formula  symmetry  case  functional  remark  a_iso(⁷³Ge) [MHz]  ⁷³Ge anisotropic hf coupling A_aniso (A∥ = A_iso + 2A_aniso) [MHz]
alpha-Al2O3  R-3c  Ge on Al's site next to Y on Al's site, charge 0, spin 1/2, about C3 symmetry, nucleus: Ge with 6 O at 1.98 to 2.12 Å, part of the defect and with the most spin  DFT-HSE06  this charge is never the stable one; the isotropic part lacks core polarization  -1651  -0.42
AlN  -  defect pair of the N vacancy and a Ge atom occupying an Al lattice site, charge -3, spin 1/2, about Cs symmetry, nucleus: Ge with 3 Al at 2.34 to 2.37 Å, part of the defect and with the most spin  DFT-HSE06  the isotropic part lacks core polarization  -370  -15.5
rutile GeO₂  -  Co atom occupying a Ge lattice site, charge 0, spin 1/2, about D2h symmetry, nucleus: Ge with 6 O at 1.87 to 1.92 Å, 3.42 Å from the atom with the most spin, mean of 4 alike  DD-PBE0 on HSE06 geometries  the isotropic part lacks core polarization  -0.91  -0.05
Ge  -  substitutional Cu dopant, at the measured lattice, charge -1, spin 1, about C3v symmetry, nucleus: Ge with 4 Ge at 2.45 to 2.46 Å, 3.96 Å from the atom with the most spin, mean of 6 alike  PBEsol on HSE06 geometries  the ground state is unsure; probably depends on the cell's size; sensitive to the k-mesh; rough, as it's sensitive to the k-mesh; the isotropic part lacks core polarization  -3.52  -0.94
zinc blende Si₀.₅Ge₀.₅  F4̄3m  Ag atom occupying a Si lattice site, an ordered alloy, charge 0, spin 1/2, about Cs symmetry, nucleus: Ge with 3 Si at 2.35 to 2.40 Å and 1 Ag at 2.51 Å, 4.02 Å from the atom with the most spin  DFT-HSE06  not the lowest state that a search found; not HSE06's ground state; may be spin-contaminated; sensitive to the k-mesh; rough, as it's sensitive to the k-mesh; the isotropic part lacks core polarization  50.5  13.9